First-principles data

1. GaFe8Zr3 (P3m1): r²SCAN bare plasma frequency ωpl 2.18 eV, root mean square (RMS) electron velocity on the Fermi surface 2.22 ×10⁵ m/s, figure of merit ρ0λ 27.6 ×10⁻¹⁶ Ω m², minimum plasma energy ħω_p 2.12 eV, largest principal plasma frequency 2.21 eV, product of bulk resistivity and mean free path (ρ0λ) along the optimal axis 27.0 ×10⁻¹⁶ Ω m²
2. YZr3 (Pmmn): r²SCAN bare plasma frequency ωpl 3.03 eV, root mean square (RMS) electron velocity on the Fermi surface 3.62 ×10⁵ m/s, figure of merit ρ0λ 21.0 ×10⁻¹⁶ Ω m², minimum plasma energy ħω_p 2.51 eV, largest principal plasma frequency 3.27 eV, product of bulk resistivity and mean free path (ρ0λ) along the optimal axis 18.4 ×10⁻¹⁶ Ω m²
3. RuMnHf2 (P4/mmm): r²SCAN bare plasma frequency ωpl 4.77 eV, root mean square (RMS) electron velocity on the Fermi surface 4.69 ×10⁵ m/s, figure of merit ρ0λ 10.9 ×10⁻¹⁶ Ω m², minimum plasma energy ħω_p 4.70 eV, largest principal plasma frequency 4.91 eV, product of bulk resistivity and mean free path (ρ0λ) along the optimal axis 10.5 ×10⁻¹⁶ Ω m²
4. Ga3CuGd (I4mm): r²SCAN bare plasma frequency ωpl 4.53 eV, root mean square (RMS) electron velocity on the Fermi surface 7.11 ×10⁵ m/s, figure of merit ρ0λ 19.1 ×10⁻¹⁶ Ω m², minimum plasma energy ħω_p 3.15 eV, largest principal plasma frequency 5.08 eV, product of bulk resistivity and mean free path (ρ0λ) along the optimal axis 16.2 ×10⁻¹⁶ Ω m²
5. AuUSb2 (P4/nmm): r²SCAN bare plasma frequency ωpl 3.55 eV, root mean square (RMS) electron velocity on the Fermi surface 6.01 ×10⁵ m/s, figure of merit ρ0λ 32.3 ×10⁻¹⁶ Ω m², minimum plasma energy ħω_p 1.53 eV, largest principal plasma frequency 4.21 eV, product of bulk resistivity and mean free path (ρ0λ) along the optimal axis 25.5 ×10⁻¹⁶ Ω m²
6. Zn5Ni4Co (P4/mmm): r²SCAN bare plasma frequency ωpl 5.44 eV, root mean square (RMS) electron velocity on the Fermi surface 6.60 ×10⁵ m/s, figure of merit ρ0λ 12.0 ×10⁻¹⁶ Ω m², minimum plasma energy ħω_p 5.19 eV, largest principal plasma frequency 5.90 eV, product of bulk resistivity and mean free path (ρ0λ) along the optimal axis 11.5 ×10⁻¹⁶ Ω m²
7. GaLa2Si3 (Pmm2): r²SCAN bare plasma frequency ωpl 4.52 eV, root mean square (RMS) electron velocity on the Fermi surface 5.77 ×10⁵ m/s, figure of merit ρ0λ 15.0 ×10⁻¹⁶ Ω m², minimum plasma energy ħω_p 3.45 eV, largest principal plasma frequency 5.42 eV, product of bulk resistivity and mean free path (ρ0λ) along the optimal axis 11.4 ×10⁻¹⁶ Ω m²
8. Ga2Co3Y (P6/mmm): r²SCAN bare plasma frequency ωpl 1.78 eV, root mean square (RMS) electron velocity on the Fermi surface 1.83 ×10⁵ m/s, figure of merit ρ0λ 31.0 ×10⁻¹⁶ Ω m², minimum plasma energy ħω_p 1.65 eV, largest principal plasma frequency 2.01 eV, product of bulk resistivity and mean free path (ρ0λ) along the optimal axis 25.8 ×10⁻¹⁶ Ω m²
9. MoUC2 (Pnma): r²SCAN bare plasma frequency ωpl 1.84 eV, root mean square (RMS) electron velocity on the Fermi surface 1.64 ×10⁵ m/s, figure of merit ρ0λ 25.4 ×10⁻¹⁶ Ω m², minimum plasma energy ħω_p 1.28 eV, largest principal plasma frequency 2.22 eV, product of bulk resistivity and mean free path (ρ0λ) along the optimal axis 17.2 ×10⁻¹⁶ Ω m²
10. Sc2Ge5 (Pmmn): r²SCAN bare plasma frequency ωpl 4.97 eV, root mean square (RMS) electron velocity on the Fermi surface 6.83 ×10⁵ m/s, figure of merit ρ0λ 15.0 ×10⁻¹⁶ Ω m², minimum plasma energy ħω_p 2.59 eV, largest principal plasma frequency 6.15 eV, product of bulk resistivity and mean free path (ρ0λ) along the optimal axis 10.0 ×10⁻¹⁶ Ω m²
11. Rh3Fr2O4 (Fmmm): r²SCAN bare plasma frequency ωpl 2.79 eV, root mean square (RMS) electron velocity on the Fermi surface 5.15 ×10⁵ m/s, figure of merit ρ0λ 33.0 ×10⁻¹⁶ Ω m², minimum plasma energy ħω_p 0.03 eV, largest principal plasma frequency 3.43 eV, product of bulk resistivity and mean free path (ρ0λ) along the optimal axis 21.8 ×10⁻¹⁶ Ω m²
12. CaPtGeSi (Cmcm): r²SCAN bare plasma frequency ωpl 4.94 eV, root mean square (RMS) electron velocity on the Fermi surface 7.02 ×10⁵ m/s, figure of merit ρ0λ 15.4 ×10⁻¹⁶ Ω m², minimum plasma energy ħω_p 3.30 eV, largest principal plasma frequency 5.87 eV, product of bulk resistivity and mean free path (ρ0λ) along the optimal axis 10.5 ×10⁻¹⁶ Ω m²